r²SCAN molecular dynamics predicts that one impact of a neutral 25 eV He atom on clean W(100) surface (incident along the normal, on a line that passes 0.53 Å from W at the top and 1.73 Å from W 1.5 Å below the top, slab at 0 K) (remark: not checked against measurements; one trajectory, not a mean) has a kinetic energy of the reflected He of 23.79 eV, a share of its energy that the reflected He keeps of 95.2 %, an exit angle of the reflected He (from the normal) of 66 degrees and a scattering angle of the reflected He (from its incident direction) of 114 degrees.
PBEsol on r²SCAN geometries predicts that [001](110) slip in RuAl (ruthenium aluminide) (Pm-3m) (3% compressive strain normal to the plane, including the work done against the constant normal stress) (remark: not checked against measurements; the true top may lie between two points) has a unstable stacking fault energy (also relaxed sideways) of 1227 mJ/m².
rev-vdW-DF2 predicts that the surface reaction CHC_ads → C2_ads + H_ads on single-crystal Pt(111) (remark: this method missed its lab check) has an activation barrier from the adsorbed reactant of 1.53 eV.
RPBE gives interfacial H at coincident Rh(111)/Ti(0001) (one solute atom per 1.00 nm², with Ti strained 1.6% and 1.6% to fit a 16:13 surface-cell match at 13.9° rotation) (remark: not checked against measurements; an idealized interface, with no sites tried inside the Ti) a segregation energy from an interstitial site in bulk Rh (negative if bound) (most stable site) of -0.88 eV.
r²SCAN-D4//ωB97X-D3(BJ) gives the gas-phase ion-pair formation e⁻ + FeCl2(CO)4 → FeCl2(CO)3⁻ + CO⁺ + e⁻ (remark: not checked against measurements) a thermochemical threshold energy at 0 K of 11.64 eV.
r²SCAN+rVV10//rev-vdW-DF2 predicts that CHCHCCHCHC adsorbed on Ru(10-11) (remark: the same calculation in rev-vdW-DF2 missed its lab check) has a formation energy (against CH4(g) and H2(g)) of 4.72 eV.
optB88-vdW//rev-vdW-DF2 gives CH3C(CH2)CH3 adsorbed on Si-terminated tetragonal MoSi2(112) (remark: the same calculation in rev-vdW-DF2 missed its lab check) an adsorption energy (negative if bound) of -1.19 eV and a formation energy (against CH4(g) and H2(g)) of 2.07 eV.
ωB97M-V//ωB97X-D3(BJ) gives the gas-phase ion-pair formation e⁻ + GaMe(OSiMe3) → Ga(OSiMe3)⁺ + CH3⁻ + e⁻ (remark: not checked against measurements) a thermochemical threshold energy at 0 K of 9.51 eV.
DFT-PBEsol gives the ledge along [010] on the (100)-oriented surface of Mo (molybdenum) (Im-3m) (one atomic layer in height, derived from (501) without reconstruction, steps separated by terraces of width 7.8 Å) (remark: such dipoles came out smaller than the few measured ones) a step dipole moment per period (positive if it lowers the work function) of 0.030 D.
transition-state theory on r²SCAN+rVV10 predicts that the reaction HfCpCl3 → Hf(C5H5)Cl2* + Cl* (HfCpCl3 = trichloro(cyclopentadienyl)hafnium) on W native oxide, modeled as a-WO3 with 4.1 OH/nm² (1.46 nm² surface unit cell, gas-phase pressure of 10 Pa) (remark: this method missed its lab check on sticking probabilities; one patch of a glass that a learned potential made; with estimated vibrations) has a log10 of the prefactor of the reaction from the adsorbed state in s⁻¹ (250 °C) of 11.5 and a log10 of the rate constant of the reaction from the adsorbed state in s⁻¹ (250 °C) of 0.2.
r²SCAN+rVV10 gives bis(cyclopentadienyl)ruthenium adsorbed on a full inhibitor layer of (dimethylamino)trimethylsilane (bound by SiMe3(NMe2) + H* → SiC3H9* + C2H7N; 2.8 per nm²) on amorphous SiO2 with 4.1 OH per nm² (1.45 nm² cell) (remark: not checked against measurements; one patch of a glass that a learned potential made; the slab has a lower form) a molecular adsorption energy (negative if bound) of -0.54 eV.
DFT-r2SCAN predicts that F_i in a-In-Ga-Zn-O (In:Ga:Zn = 2:3:1) (net charge -1, twofold-coordinated fluoride, F–In distances 2.09 and 2.23 Å) (remark: a learned potential made the glass) has a highest harmonic wavenumber of the defect's atoms, with the host held of 418 cm-1 and a Bader charge of that F of -0.79 e.